First-principles data

Calculations on a Zn atom (bonded to 4 O; 3.62 Å from the defect) (the higher in shift of 2 such) at interstitial H (charge -1; as H on metal; nearest metals Zn at 1.7 Å, Zn at 1.7 Å, Zn at 2.6 Å, Zn at 2.7 Å and Zn at 2.9 Å) in amorphous In-Zn-O with In:Zn = 1:2 with r²SCAN (remark: not checked against measurements; a learned potential made the glass; usually not the lowest form at this charge; includes a lasting rearrangement of the glass; without the cell's charged background, about 0.2 eV higher per unit of positive charge; with the core hole its sign may differ) yield a Zn 1s XPS binding energy shift (initial-state approximation) referenced to the mean of all Zn sites in the defect-free film of -0.30 eV and a Zn 1s binding energy shift in the initial-state approximation, relative to the same atom without the defect of 0.01 eV.
Calculations on a Mg atom (in C5H5Mg; bonded to 5 C, and to 3 O of the surface) of the adsorbed product of the step O-H* + MgCp2 → O-Mg(C5H5)* + CpH on hydroxylated m-HfO2(001) slab with 7.6 bridge-bonded OH per nm² of surface (surface coverage 0.95 nm⁻²) with r2SCAN ΔSCF on r2SCAN+rVV10 geometries (remark: not checked against measurements; the product may have lower forms) yield a core-level Mg 2p3/2 binding-energy shift relative to Mg bonded to 10 C in gaseous MgCp2 of -1.69 eV, an initial-state part of the Mg 2p3/2 shift (relative to Mg bonded to 10 C in gaseous MgCp2) of -0.79 eV and a final-state (screening) part of the Mg 2p3/2 shift (relative to Mg bonded to 10 C in gaseous MgCp2) of -0.90 eV.
With r2SCAN molecular dynamics, we obtain for one impact of a neutral 5 eV F atom on SiO2 (amorphous, 1.4 free OH/nm²) (normal impact, in-plane distance from the aim point 0.34 Å for O (depth 0.6 Å) and 1.46 Å for Si (depth 1.2 Å), sample at 0 K, depths referenced to the topmost host atom, negative outward) (remark: the total energy wasn't well conserved; one trajectory, not a mean; a learned potential made the glass) an increase in potential energy at t = 1.3 fs of -0.08 eV, an increase in potential energy at t = 10 fs of -0.27 eV, an increase in potential energy at t = 18.7 fs of 0.56 eV, an increase in potential energy at t = 24.5 fs of 2.12 eV, an increase in potential energy at t = 41.7 fs of 2.10 eV and an increase in potential energy at t = 59.7 fs of 1.78 eV.
Calculations on Al–H bond scission in AlH* to give Al* and H* on Al-terminated NiAl(100) with harmonic transition-state theory on r2SCAN+rVV10//rev-vdW-DF2 (remark: the same calculation in rev-vdW-DF2 missed its lab check on barriers) yield a decadic logarithm of the forward rate coefficient in s⁻¹ at 200 °C of 8.2, a decadic logarithm of the forward rate coefficient in s⁻¹ at 300 °C of 9.1, a decadic logarithm of the forward rate coefficient in s⁻¹ at 400 °C of 9.7 and a base-10 logarithm of the per-site reverse rate constant in s⁻¹ at 300 °C and unit coverages of 6.3.
With r²SCAN, we obtain for substitutional Cu on the B site in zinc blende BN (net spin 2 μB at charge 0 and 1 μB at charge -1, in a metastable form at charge 0) (remark: such values missed their lab check) a Franck–Condon energy EFC in final charge state 0, from the ground-state geometry of initial charge state -1 of 0.34 eV, a Huang–Rhys factor S for relaxation in charge state 0 from the geometry of charge state -1 of 4.2, an effective phonon frequency ħΩ for charge state 0 in the 0/-1 configuration coordinate diagram of 59 meV, a Franck–Condon energy EFC in final charge state -1, from the ground-state geometry of initial charge state 0 of 0.39 eV, a Huang–Rhys factor S for relaxation in charge state -1 from the geometry of charge state 0 of 4.9 and an effective phonon frequency ħΩ for charge state -1 in the 0/-1 configuration coordinate diagram of 60 meV.
With r²SCAN, we obtain for an In atom (bonded to 6 O; 3.91 Å from the defect) at two interstitial H from a split H2 (charge 0; as one H on metal and a hydroxyl; the metals nearest to either H are Zn at 1.8 Å, In at 2.0 Å, Zn at 2.5 Å, In at 2.6 Å and In at 2.6 Å) in amorphous In-Zn-O with In:Zn = 2:1 (remark: not checked against measurements; a learned potential made the glass; with the core hole its sign may differ) an In 1s XPS binding energy shift (initial-state approximation) referenced to the mean of all In sites in the defect-free film of -0.28 eV and an In 1s binding energy shift in the initial-state approximation, relative to the same atom without the defect of -0.10 eV.
Calculations on carbon incorporated on the oxygen sublattice (C_O) in sapphire (Al2O3) (total magnetic moment 0 μB for q = +4 and 1 μB for q = +3) with r²SCAN (remark: it has rearranged away from the named sites; the same atoms are lower as another defect; an unsure charge correction) yield a configuration coordinate displacement ΔQ for the +4/+3 transition of 1.81 amu^½ Å and a largest atom displacement on changing charge state, +4/+3 of 0.25 Å.
Calculations on adsorbed HCOO on Mo(110) with preadsorbed (CH3)3CN at 1.7 per nm² (slab area 1.75 × 10⁻¹⁴ cm² per cell) with optB88-vdW//rev-vdW-DF2 (remark: the same calculation in rev-vdW-DF2 missed its lab check on clean surfaces; the clean surface's cell may differ in width) yield an adsorption energy relative to that on the clean surface (positive = destabilized) of -0.13 eV.
With r²SCAN, we obtain for rutile GeO2 (P42/mnm) with Sb on 4.17% of the Ge sites (1.5×10²¹ cm⁻³) (periodic array of neutral dopants, at the undoped r2SCAN lattice, no spin-orbit coupling) (remark: the same calculation in HSE06 missed its lab check) a computed doping-induced change in the separation of the host-like conduction and valence band edges of -0.046 eV.
Calculations on the reaction OH(surface) + HBr(g) → Br(surface) + H2O(g) on hydroxylated MgO(111), with 13.1 bridging OH per nm², after replacing 13.1 OH per nm² by Br (0.92 nm² cell) with r2SCAN+rVV10 (remark: not checked against measurements; a rebuilt layer, which a real surface needn't reach) yield a mean ΔE_rxn from zero up to this coverage of 0.39 eV and a mean reaction energy between 9.8 nm⁻² and this coverage of 0.38 eV.
Calculations on an extra Ru atom in amorphous Hf2Si2O5N2 (charge +1, mean over cells) with HSE06 on r2SCAN geometries (remark: not checked against measurements; a learned potential made the glass; a lower path may be missing; an electronic state is unsure) yield an effective migration barrier over 10 Å, measured from the lowest site of 2.41 eV.
With rev-vdW-DF2, we obtain for an adlayer of atomic Ni on Ni/Si-terminated NiSi(010) (axes b < a < c) (slab area 1.16 × 10⁻¹⁴ cm² per cell) (remark: not checked against measurements; the surface itself rearranges; may be far too high, as forms that rebuild the surface were set aside) an adlayer formation energy per adsorbate at 17.3/nm², with bulk Ni as the reference state of -0.05 eV.
With r²SCAN, we obtain for an O atom (bonded to 2 In, 1 Ga and 1 Zn; 2.80 Å from the defect) at an O vacancy (charge 0; the missing O was bonded to 1 In, 1 Ga and 1 Zn; nearest metals Zn at 1.5 Å, Ga at 1.7 Å, In at 2.5 Å, In at 3.1 Å and Ga at 3.4 Å) in amorphous mixed oxide of indium, gallium and zinc in the atomic proportions 3:2:1 (remark: not checked against measurements; a learned potential made the glass; with the core hole its sign may differ) an O 1s XPS binding energy shift (initial-state approximation) referenced to the mean of all O sites in the defect-free film of 0.60 eV and an O 1s binding energy shift in the initial-state approximation, relative to the same atom without the defect of 0.14 eV.
With HSE06, we obtain for rhenium incorporated on the zinc sublattice (Re_Zn) in ordered Mg0.125Zn0.875Se (F-43m) (atomically ordered alloy, substitution at the 4b Wyckoff site, 4 neighbouring Se atoms, average site–Se distance 2.47 Å) a r_min(Re–Se), charge state q = 0 of 2.57 Å and a magnitude of the Re displacement from its lattice site for defect charge 0 of 0.01 Å.
With HISS, we obtain for near-interface O vacancy in HfSiO4/Si(001) (0.9 Å into the amorphous HfSiO4 from interface 1, the upper (001) face of Si against HfSiO4, total charge +1, reaction: among the atoms of Si-H-Si, a step that breaks Si-H and forms Si-Si, O-Hf and O-H) (remark: one path at one site in one model; not checked against measurements) an EFS − EIS of -0.13 eV.
Calculations on an O atom (bonded to 1 In and 3 Zn; 2.91 Å from the defect) at an O vacancy holding two H (charge 0; as two H on metals; the missing O was bonded to 2 In and 2 Zn; nearest metals Zn at 1.9 Å, In at 2.2 Å, In at 2.5 Å, Zn at 2.7 Å and Zn at 3.6 Å) in amorphous In-Zn-O with In:Zn = 1:5 with HSE06 on r2SCAN geometries (remark: such values missed their lab check; a learned potential made the glass) yield an electric quadrupole coupling constant C_Q of the O-17 nucleus of -2.16 MHz.
With HSE06, we obtain for a Si vacancy with added H near the interface of HfO2 on Si(001) (3.1 Å deep in Si, interface 1, top HfO2/Si(001) interface) (remark: one site in one model) a spin-only total magnetic moment of the supercell, charge state -1 of 0.00 Bohr magnetons, a nearest-neighbour distance of the H atom (H–Si), q = -1 of 1.495 Å and an IAO charge on the hydrogen atom (q = -1) of -0.07 e.
With HSE06, we obtain for oxygen vacancy near the a-La2O3/a-HfO2 interface (z = 4.5 Å into a-La2O3 (z = 0 at interface 2), bonding neighbors: 4 La) (remark: one site in one model; not converged with the cell's size; a lower structure may be missing; this method missed its lab check) an ε(+2/+1) − E_VBM, a-La2O3 of 3.18 eV, a (+2/+1) charge transition level below the CBM of amorphous La2O3 of 1.54 eV, an ε(+2/+1) − E_VBM, a-HfO2 of 3.90 eV and a (+2/+1) charge transition level below the CBM of amorphous HfO2 of 1.66 eV.
Calculations on the reaction NH2* → NH* + H* (decomposition of an adsorbed fragment; the group's H moves to a surface Si atom that is bonded to its site) at the two atoms of one dimer (Si-NH2 and bare Si) on 3C-SiC(001)-2x1, H-covered except at the site (slab model with a 1.52 nm² lateral cell) with RPBE//r2SCAN+rVV10 (remark: r2SCAN+rVV10 missed its lab check on barriers; the reference surface relaxed to a lower form) yield a barrier height of 2.35 eV.
With r²SCAN, we obtain for a free-standing 1.22 nm thick (100) film of PtAl (P213) (10 atomic layers, both faces Al/Pt-terminated and cut 0.92 Å above the next Al/Pt layer, with 4.2 F atoms/nm² adsorbed in an ordered layer on the top face, 300 K, current along the more conductive in-plane <100> axis) (remark: not checked against measurements) a Sharvin conductance per unit width of 4.22 G₀/nm, a Sharvin conductance per unit area of 0.268 ×10¹⁵ S/m², a conductance per unit cross section relative to bulk in the ballistic limit of 1.32, a conductivity relative to bulk at the same constant relaxation time of 1.19 and a fraction of the adsorbate-free film's ballistic conductance along the same lattice direction of 0.859.
Calculations on the elementary step Rh(acac)3* → Rh(CH3C(O)CHC(CH2)O)(acac)2* + H* on Rh(111) with 11.4 Al nm⁻² preadsorbed (1.57 nm² cell, acac: acetylacetonate) with harmonic transition-state theory on optB88-vdW//rev-vdW-DF2 (remark: the same calculation in rev-vdW-DF2 missed its lab check on clean surfaces' barriers; the surface itself rearranges; the layer has a lower arrangement that the search missed; the search may have missed a lower arrangement of the layer; may be too fast, as any rise to the separated fragments isn't counted) yield a decadic logarithm of the forward rate coefficient in s⁻¹ at 200 °C of 5.3, a decadic logarithm of the forward rate coefficient in s⁻¹ at 300 °C of 6.5 and a decadic logarithm of the forward rate coefficient in s⁻¹ at 400 °C of 7.4.
Calculations on the gas-phase reaction CH3C(CH3)NCHCH2 → CH3C(CH2)NCHCH2 + H with optB88-vdW//PBE0-D3(BJ) (remark: not checked against measurements) yield a ΔrH(298 K) of 342.1 kJ mol⁻¹.
Calculations on the first intermediate in the aqueous cleavage of the Si-H bond of SiH-H on an edge of a ten-atom cage cut from silicon and capped with H, as on a (100) face (a cluster model of silicon) by OH⁻ with N(CH3)4⁺ (3 further explicit waters, etchant at 1 mol/L, its parts already together, associative path; at this point: adduct) with B3LYP-D4/C-PCM yield a r(Si–H_leaving) of 1.484 Å, a silicon–oxygen distance in the new bond of 1.770 Å and an entering group–reaction centre–leaving group bond angle of 100 degrees.
With r2SCAN with half a core hole, we obtain for an O atom (neighbours Ga at 1.81 Å (which has 4 O), Ga at 1.82 Å (4 O), Zn at 2.07 Å (4 O); 3.41 Å from the defect) at an O vacancy (charge 0; the missing O was bonded to 2 Ga and 1 Zn; nearest metals Ga at 1.2 Å, Ga at 1.6 Å, Zn at 2.5 Å, Ga at 3.1 Å and Ga at 3.3 Å) in amorphous Ga-Zn oxide (Ga:Zn = 5:1) (1 eV broadening, energy scale calibrated to ZnO's measured peak) (remark: not checked against measurements; a learned potential made the glass) an O K-edge XAS peak cross-section (1st of 3 peaks) of 1.03 Mb, a σ_peak (O K-edge, 2nd of 3 peaks) of 0.93 Mb and an O K-edge XANES intensity at the top of peak 3 of 3 (as a cross section) of 0.39 Mb.